{"formula": "Ba2BiTaO6", "sg": "R-3", "case": "-0.8% biaxial strain in the (0001) plane", "xc": "PBEsol", "conduction-band effective mass [m0]": 0.48}
{"formula": "Sn₂OH₂", "sg": "C2/m, #12", "case": "ε_biax = -0.75% in the (010) plane", "xc": "rev-vdW-DF2", "remark": "doubtful", "conduction-band effective mass [m0]": 0.68}
{"formula": "MoS₂", "case": "2D sheet, uniaxially strained by +1.5% along a shortest lattice vector", "xc": "r2SCAN", "conduction-band effective mass [m0]": 0.41}
{"formula": "GeSiN₂O", "sg": "Cc, #9", "xc": "PBE", "conduction-band effective mass [m0]": 0.42}
{"formula": "As₂O₅", "sg": "Fdd2, #43", "case": "ε_biax = -2.4% in the (100) plane", "xc": "LDA", "conduction-band effective mass [m0]": 0.64}
{"formula": "Sr₂CaTi₃O₉", "sg": "P4/mmm, #123", "case": "4.5 GPa", "xc": "LDA", "conduction-band effective mass [m0]": 0.51}
{"formula": "ScBiAl₂O₆", "sg": "R3, #146", "case": "+1.6% strain along the [0001] axis, no transverse cell relaxation", "xc": "PBE", "conduction-band effective mass [m0]": 0.69}
{"formula": "ScGe2SbTe5", "sg": "P3m1", "case": "+1% biaxial strain in the (10-10) plane, other dimensions held", "xc": "rev-vdW-DF2", "conduction-band effective mass [m0]": 0.22}
{"formula": "Sr₂HfTiO₆", "sg": "P4/mmm, #123", "xc": "r2SCAN", "conduction-band effective mass [m0]": 0.70}
{"formula": "MgTiO₃", "sg": "P4mm, #99", "xc": "mBJ", "remark": "doubtful", "conduction-band effective mass [m0]": 1.41}
{"formula": "ScAl₃N₄", "sg": "Cm, #8", "case": "ε_biax = +1% in the (100) plane", "xc": "PBE", "conduction-band effective mass [m0]": 0.31}
{"formula": "GeSn₂N₄", "sg": "P2₁/m, #11", "xc": "r2SCAN", "conduction-band effective mass [m0]": 0.15}